DFT results

At the r2SCAN meta-GGA level, hexagonal Ru₂B (space group P6₃/mmc, no. 194) shows a net magnetization of 0.00 Bohr magnetons per atom.
According to r2SCAN meta-GGA, orthorhombic CaZnGa₂O₅ (space group Cmcm, no. 63) has a net magnetization of 0.00 Bohr magnetons per atom.
According to r2SCAN meta-GGA, rhombohedral Na₃Sc₂O₄F (space group R3̄m, no. 166) has a net magnetization of 0.00 Bohr magnetons per atom.
At the r2SCAN+rVV10 level, trigonal Al₂WO₆ (space group P3̄1m, no. 162) shows a net magnetization of 0.00 Bohr magnetons per atom.
At the optB86b-vdW level, rhombohedral GaAlSeS₂ (space group R3̄m, no. 166) shows a net magnetization of 0.00 Bohr magnetons per atom.
At the r2SCAN meta-GGA level, orthorhombic Cs₂Cd₃Te₄ (space group Ibam, no. 72) shows a net magnetization of 0.00 Bohr magnetons per atom.
According to r2SCAN+rVV10, Sn3Te4 (space group R-3m) has a net magnetization of 0.00 Bohr magnetons per atom.
According to r2SCAN meta-GGA, Pd3Bi2Se2 (space group C2/m) has a net magnetization of 0.00 Bohr magnetons per atom.
According to r2SCAN meta-GGA, monoclinic sodium cerate (Na₂CeO₃) (space group C2/m, no. 12) has a net magnetization of 0.00 Bohr magnetons per atom.
At the r2SCAN meta-GGA level, tetragonal Ba(OH)Br·2H₂O (space group P4/nmm, no. 129) shows a net magnetization of 0.00 Bohr magnetons per atom.
At the r2SCAN meta-GGA level, orthorhombic Mg₂Au (space group Pnma, no. 62) shows a net magnetization of 0.00 Bohr magnetons per atom.
According to r2SCAN meta-GGA, hexagonal CdZrMo₂S₆ (space group P6₃/m, no. 176) has a net magnetization of 0.00 Bohr magnetons per atom.
At the r2SCAN meta-GGA level, hexagonal AgBe₇₁ (space group P6̄2m, no. 189) shows a net magnetization of 0.00 Bohr magnetons per atom.
At the r2SCAN+rVV10 level, trigonal NaAlSi₃ (space group P3m1, no. 156) shows a net magnetization of 0.00 Bohr magnetons per atom.
According to r2SCAN meta-GGA, KYS2 (space group R-3m) has a net magnetization of 0.00 Bohr magnetons per atom.
According to r2SCAN meta-GGA, trigonal Ti₃Nb₂Ge₃ (space group P3, no. 143) (remark: the magnetic order is undecided) has a net magnetization of 0.09 Bohr magnetons per atom.
According to r2SCAN+rVV10, monoclinic Rb₂TiCl₄F₂ (space group C2/m, no. 12) has a net magnetization of 0.00 Bohr magnetons per atom.
At the r2SCAN+D4 level, rhombohedral AlGeSe (space group R3̄m, no. 166) shows a net magnetization of 0.00 Bohr magnetons per atom.
According to r2SCAN+rVV10, B2 TiRu (space group Pm-3m) has a net magnetization of 0.00 Bohr magnetons per atom.
According to r2SCAN+rVV10, monoclinic Na₃ErCl₆ (space group P2₁/c, no. 14) (remark: 4f moments left out) has a net magnetization of 0.00 Bohr magnetons per atom.
According to GGA-PBE, rhombohedral CsKSi₂H₆ (space group R3̄m, no. 166) has a net magnetization of 0.00 Bohr magnetons per atom.
At the r2SCAN meta-GGA level, monoclinic KSbO₂ (space group C2/c, no. 15) shows a net magnetization of 0.00 Bohr magnetons per atom.
At the r2SCAN meta-GGA level, MgPt2 (space group Pnma) shows a net magnetization of 0.00 Bohr magnetons per atom.
According to r2SCAN meta-GGA, tetragonal Sn₂TaO₄Cl (space group P4/mmm, no. 123) has a net magnetization of 0.00 Bohr magnetons per atom.
At the r2SCAN meta-GGA level, cubic Ca₂NiCu (space group Fm3̄m, no. 225) shows a net magnetization of 0.00 Bohr magnetons per atom.
According to GGA-PBE, rhombohedral Sr₂LaCu₄ (space group R3̄m, no. 166) has a net magnetization of 0.00 Bohr magnetons per atom.
At the r2SCAN meta-GGA level, trigonal K₂ThP₂ (space group P3̄m1, no. 164) shows a net magnetization of 0.00 Bohr magnetons per atom.
According to GGA-PBEsol, Ba2ScGaO5 (space group Imma) has a net magnetization of 0.00 Bohr magnetons per atom.
At the r2SCAN meta-GGA level, Tl2CuAlF6 (space group Fm-3m) shows a net magnetization of 0.00 Bohr magnetons per atom.
According to r2SCAN+rVV10, orthorhombic strontium bromide (SrBr₂) (space group Pbca, no. 61) has a net magnetization of 0.00 Bohr magnetons per atom.
According to r2SCAN+rVV10, Ca5HO4 (space group I4/m) has a net magnetization of 0.00 Bohr magnetons per atom.
According to r2SCAN meta-GGA, K(PF6)Kr2 (space group Fm-3m) has a net magnetization of 0.00 Bohr magnetons per atom.